Simulation summary

Within r2SCAN, Ag2HgSnS2Se2 (Fmm2) is found to have a cell volume per atom of 26.4 Å³ per atom. CsMg4SbBi2 (P4/mmm) was studied in PBEsol, where its elastic Debye temperature θ_D equals 179.5 K. HfPo (P63/mmc) was studied in rev-vdW-DF2 (remark: doubtful: the average over energy may be far from the value at the Fermi level itself, and can even change the other way), where its DOS within ~0.2 eV of E_F equals 0.501 states/eV per atom. PtPd2Al (Fmmm) (-1% uniaxial strain along [100]) was studied in PBEsol, where its cell volume per atom equals 14.4 Å³ per atom. MgNbFeAl (F-43m) was studied in PET-OMat-S (machine-learned potential), where its lowest optical phonon frequency at Γ (imaginary shown as negative) equals 193.1 cm-1. Within r2SCAN, TiGa2 (Cmmm) is found to have a lattice parameter a of 3.855 Å, a length of lattice vector b of 12.14 Å, a cell parameter along the c axis of 3.957 Å, a mass density of 6.719 g/cm3, a mean nearest-neighbour (NN) spacing of 2.656 Å and a minimum distance from Ti to its nearest neighbors of 2.669 Å. Within PBEsol, cadmium tin arsenide (Ama2) is found to have a ΔH_f of -0.05 eV/atom. In experiments on CdSnAs2 (I-42d), the formation enthalpy is -60.7 kJ/mol. Na2SiS3 (C2/m) was studied in r2SCAN, where its calculated E_g^dir equals 2.996 eV. C6H5ClN2O2 (Pc) was studied in rVV10, where its minimum distance from O to its nearest neighbors equals 1.256 Å and its longest O bond length in the first coordination shell equals 1.275 Å. Within PBEsol+DMFT, C10H14N4NiO10 (P-1) (at 2 GPa) is found to have a maximum long-time d-shell magnetic moment in the paramagnetic phase of 1.854 μB and a max. instantaneous d moment of 1.897 μB. Within rev-vdW-DF2, CaO4 (P2/m) is found to have a cell volume per atom of 12.7 Å³ per atom. ordered Sn0.5Ge0.5 (Amm2) was studied in LDA, where its DOS within ~0.2 eV of E_F equals 0.371 states/eV per atom. ordered HgSn0.5Si0.5P2 (I-4) (cell parameters taken from Hg2GeSiP4) was studied in r2SCAN, where its calculated E_g^dir equals 1.221 eV. Within r2SCAN+D3(BJ), 1T-silicon ditelluride is found to have a mass density of 5.647 g/cm3, a mean nearest-neighbour (NN) spacing of 2.711 Å, a lattice parameter a of 3.779 Å and a mean bond length between the Te site and its 3 nearest neighbours of 2.711 Å. Measurements on SiTe2 (phase not stated) find a density of 4.39 g/cm³. Pd3CuO (Pm-3m) was studied in PBEsol+DMFT, where its maximum long-time d-shell magnetic moment in the paramagnetic phase equals 0.091 μB, its max. instantaneous d moment equals 0.804 μB and its effective mass enhancement equals 1.173. Co7Pd2 (P-62m) was studied in PBEsol, where its elastic stiffness c13 equals 129.3 GPa, its elastic stiffness c33 equals 381.3 GPa, its elastic stiffness c44 equals 38.72 GPa, its maximum local spin moment equals 1.783 μB, its polycrystalline Poisson's ratio ν (Hill average) equals 0.380 and its polycrystalline longitudinal elastic wave velocity v_l equals 5.440 km/s. VS2H (R3m) (uniaxial [1-100] strain of +2%) was studied in B1WC, where its calculated E_g^dir equals 3.075 eV. Within r2SCAN, ZrTaCoNi3 (Cm) (Cm atomic arrangement with 42% mixed pairs) is found to have a ΔH_f of -0.23 eV/atom. Within LDA, Ta3WAs4 (Cm) is found to have a calculated VBM–CBM gap of 0.00 eV. Within PBEsol+U, AuBi3O6 (P2/m) (remark: doubtful) is found to have a hole eff. mass (directional harmonic avg.) of 1.637 m₀. Within r2SCAN+SOC, ZrPt2Sn (P42/mmc) is found to have a cell volume per atom of 18.8 Å³ per atom. Within PBEsol, TiNi4Cd3 (I4/mmm) is found to have a cell volume per atom of 14.0 Å³ per atom. Co3Pt4Cu5 (P3m1) was studied in PBEsol+DMFT, where its maximum long-time d-shell magnetic moment in the paramagnetic phase equals 1.330 μB, its max. instantaneous d moment equals 1.808 μB and its effective mass enhancement equals 2.401. Within PBE, Sr2Co2As3 (C2/m) is found to have a ΔH_f of -0.63 eV/atom.